Compound & Case & Functional & Remark & Surface stress f along the 5.29 Å cell axis (f > 0 for tension) [N/m] & Surface stress f$_⊥$ (perpendicular to the 5.29 Å cell edge, positive for tension) [N/m] & abs. shear surface stress (along the 5.29 Å cell axis) [N/m] \\
\hline
a free-standing (110) film of 8 cation layers cut from monoclinic (P21/c) ZrO2 & with 3 NH3 taken up on each face per 39 Å² cell & r2SCAN+rVV10 & not checked against measurements & -0.47 & 0.54 & 0.18 \\